Calculated properties

formula & symmetry & system & functional & result \\
\hline
In1 La6 Pb3 & Pmm2 & - & DFT (PBEsol) & bulk modulus 41 GPa \\
Cd1 Hg4 Se3 Te2 & Imm2 & under biaxial strain of -0.8% in the (001) plane & PET-OMat-S (machine-learned potential) & lowest optical phonon at the zone centre (negative if imaginary) 18.30 cm⁻¹ \\
C3 Nb2 Ta3 V1 & P3m1 & - & PET-OMat-S (machine-learned potential) & elastic constant C44 73.25 GPa; Poisson's ratio (Hill average) 0.310; longitudinal speed of sound in a polycrystal 5.649 km/s; transverse speed of sound in a polycrystal 2.965 km/s; elastic Debye temperature 413.7 K \\
BaB2GeO6 & R-3 & - & DD-RSH-CAM & calculated band gap 8.5 eV \\